Calculated properties

At the r2SCAN level, LiPN2 in I-42d (-1% biaxial strain in the (001) plane) shows an electron band mass of 0.44 m_0.

According to PBE, Cu2 K1 Nb1 Se4 in Ama2 ((001) in-plane biaxial strain of -2.4%) (remark: doubtful) has an electron band mass of 1.88 m_0.

According to AM05, Ga1 Nb1 O6 Pb2 in Amm2 (remark: doubtful) has an electron band mass of 3.04 m_0.

According to PBE, HAlO2 in Pa-3 (+2.4% uniaxial strain along [001], other dimensions held) has an electron band mass of 0.37 m_0.

According to r2SCAN, Br6 Cs1 Ge2 Na1 in Pm has an electron band mass of 0.58 m_0.

According to mBJ, Na3 S3 Sb1 Se1 in R3m (-2.25% biaxial strain in (0001), no Poisson relaxation) has an electron band mass of 1.18 m_0.

At the PBE level, Ge1 Mg2 N4 Sn1 in Pc (uniaxial [001] strain of -2%) shows an electron band mass of 0.21 m_0.

According to rev-vdW-DF2, Ga3 In1 S4 in P3m1 has an electron band mass of 0.16 m_0.

At the rSCAN level, Ba1 Hf2 O6 Sr1 in Fm-3m shows an electron band mass of 0.48 m_0.

At the PBE level, a sheet of InSbSeTe2 (remark: doubtful) shows an electron band mass of 0.26 m_0.

According to RPBE, Al1 N2 Y1 in C2 has an electron band mass of 0.68 m_0.

At the PBEsol level, β-LuBO3 ((0001) in-plane biaxial strain of +1%) shows an electron band mass of 0.45 m_0.

At the PBEsol level, Al1 Ga2 Gd1 O6 in R3 shows an electron band mass of 0.33 m_0.

At the PBEsol level, Hf1 S8 Zr3 in C2/c shows an electron band mass of 0.71 m_0.

According to GFN1-xTB (tight binding), C5 Ge1 Si4 in R3m ((0001) in-plane biaxial strain of -1.5%) has an electron band mass of 0.48 m_0.

At the PBE level, sanmartinite (ZnWO4) ((001) in-plane biaxial strain of +1%) shows an electron band mass of 1.22 m_0.

According to r2SCAN+D3(BJ), Ga1 In1 Se2 in R3m has an electron band mass of 0.13 m_0.

According to PBE, SrCaSTe in R3m has an electron band mass of 0.40 m_0.

According to r2SCAN, Ba4 In1 Nb1 O8 in C2/m (remark: doubtful) has an electron band mass of 2.27 m_0.

According to optB88-vdW, Br4 Sn1 Sr1 in P4/nmm has an electron band mass of 0.52 m_0.

At the PBEsol level, Ga1 In1 N3 Sc1 in C2/m shows an electron band mass of 0.21 m_0.

At the PBE+D3(BJ) level, F1 N1 Sr2 in R-3m shows an electron band mass of 0.33 m_0.

According to PBE, Cl1 Cu2 Li2 N1 in Immm (remark: doubtful) has an electron band mass of 0.44 m_0.

According to PBE+D3(BJ), Ga5Al3Se6S2 in P3m1 has an electron band mass of 0.61 m_0.

According to GLLB-SC, HfSn3O8 in I-42m has an electron band mass of 0.29 m_0.

At the PBEsol level, Cd1 Se4 Zn3 in P-43m shows an electron band mass of 0.08 m_0.

According to PBE, Ba1 Ca1 O6 Ti2 in Amm2 (remark: doubtful) has an electron band mass of 0.75 m_0.

At the rev-vdW-DF2 level, B2NP in P-6m2 shows an electron band mass of 0.12 m_0.

According to PBE, Mg1 O3 Zn2 in P3m1 has an electron band mass of 0.22 m_0.

At the PBE level, Mo1 O6 W1 in P4/n ((001) in-plane biaxial strain of +1%) (remark: doubtful: the gap is so narrow that the bands may be inverted) shows an electron band mass of 0.23 m_0.

According to AM05, C4 Ge3 Si1 in P-43m (uniaxial [001] strain of +2%) has an electron band mass of 0.39 m_0.

According to LAK, polar orthorhombic HfO2 in Pca21 (under +3% shear between [100] and [010]) has an electron band mass of 1.98 m_0.